DFT results

compound	space group	system	theory	remark	result	measured
KNa2AuSe2	Pnnm	-	N12	-	E_form -0.75 eV atom⁻¹	-
rock-salt CaO	Fm-3m	-	HSE	-	calculated min. direct gap 5.733 eV	smallest direct gap 6.88 eV (NaCl type, single crystal, 2 K, direct gap at X point)
TaRu3RhAl3	Amm2	-	r²SCAN	-	E_form -0.87 eV atom⁻¹	-
InB3P4	R3m	at a pressure of 10 GPa	GGA-PBEsol	-	mean atomic volume 13.1 A^3/atom	-
AlVO4	F-43m	-	PBEsol+U	-	Poisson's ratio νH in the Hill approximation 0.393; vL (polycrystal) 8.348 km/s; transverse sound velocity vt of the polycrystalline aggregate 3.510 km/s; elastic Debye temperature θD 427.7 K	-
In2Ga2As3Sb	P3m1	at a pressure of 0.5 GPa	GGA-PBEsol	without LO-TO splitting	highest-frequency Γ mode without LO–TO splitting 247 cm⁻¹	-
CoPt4Ni	P4/mmm	+2.25% strain along [100], no Poisson relaxation	GGA-PBEsol	-	average nearest-neighbour interatomic distance 2.615 Å; shortest bond length from Co to its first coordination sphere 2.621 Å; maximum first-shell bond length around cobalt 2.761 Å	-
Ta3Au	Cmmm	-	GGA-PBEsol	-	transverse sound velocity vt of the polycrystalline aggregate 1.911 km/s; elastic Debye temperature θD 247.5 K	-